compound; space group; system; functional; result; observed
Mg3O2Te; No. 164; -; DFT (PBE); "crystallographic density Dx 4.372 g cm⁻³; average nearest-neighbour interatomic distance 2.356 Å; lattice parameter a 3.344 Å; cell length c 9.118 Å; average nearest-neighbor distance at the 6-coordinate Te site 2.943 Å"; -
YSi2VO8; I-4m2; -; DFT (PBE); "crystallographic density Dx 4.112 g cm⁻³; average nearest-neighbour interatomic distance 1.724 Å; lattice parameter a 6.650 Å; cell length c 5.917 Å; average nearest-neighbor distance at the 8-coordinate Y site 2.279 Å"; -
rock salt PbS; -; uniaxially strained by +1.2% along [001]; DFT (PBEsol); "crystallographic density Dx 7.649 g cm⁻³; average nearest-neighbour interatomic distance 2.949 Å; shortest Pb–neighbor distance in the first coordination shell 2.949 Å; d_max from Pb to its first coordination shell 2.987 Å; strain averaged over the two transverse directions -0.113 %"; unstrained PbS (galena, Fm-3m): density = 7.57 g/cm³ (X-ray cell)
Li3Ga; Fm-3m; -; DFT (PBEsol); crystallographic density Dx 2.422 g cm⁻³; -